crystal & symmetry & case & theory & remark & result & expt. \\
\hline
Ti4GaSn & P-6m2 & -4.5% biaxial strain in the (11-20) plane, other dimensions held & DFT-r2SCAN & - & lowest zone-centre optic mode frequency (negative when imaginary) 94.32 cm⁻¹ & - \\
cadmium molybdenum nitride CdMoN2 & P63mc, hexagonal & - & DFT-PBEsol & - & formation energy -0.21 eV/atom & - \\
lead cadmium telluride Pb4CdTe5 & Immm, orthorhombic & - & PET-OMat-S (machine-learned potential) & without LO-TO splitting & ω_max(Γ) 111 cm⁻¹ & - \\
copper gallium tin telluride CuGaSnTe4 & I-4, tetragonal & - & DFT-r2SCAN & - & formation energy -0.27 eV/atom & - \\
magnesium tungsten selenide MgWSe4 & P2/c, monoclinic & - & DFT-r2SCAN & - & mean atomic volume 23.7 Å^3/atom & - \\
cesium indium bromide CsInBr2 & R-3m, rhombohedral & biaxial ε∥ = +0.75%, (0001) plane & mBEEF & - & mean atomic volume 44.5 Å^3/atom & - \\
3R delafossite CuYO2 & - & - & DFT-PBEsol & - & lattice parameter along the a axis 3.512 Å; cell parameter along the c axis 16.93 Å; density 5.081 g/cm^3; average nearest-neighbor distance 1.922 Å; shortest center-to-vertex distance in the Cu coordination polyhedron 1.806 Å; first-shell Cu bond distance (max.) 1.806 Å & a = 3.533, c = 17.136 Å (delafossite) \\
L10 CuAu & P4/mmm, tetragonal & ε_[100] = +1%, uniaxial & DFT-PBEsol & without LO-TO splitting & ω_max(Γ) 202 cm⁻¹ & - \\
ZrTiSi2O8 & I-4m2 & - & vdW-DF-cx & - & mixing energy relative to ZrSiO4 and TiSiO4 in the I41/amd structure 22.07 meV/atom & - \\
intermetallic WGa3 & Pmm2, orthorhombic & - & DFT-PBEsol & without LO-TO splitting & ω_max(Γ) 227 cm⁻¹ & - \\
Pt2HfS5Se & P3m1, trigonal & - & rVV10 & - & mean atomic volume 20.9 Å^3/atom & - \\
Sr2Fe2OS2Br2 & I4/mmm & - & DFT-PBEsol & - & mean atomic volume 19.4 Å^3/atom & - \\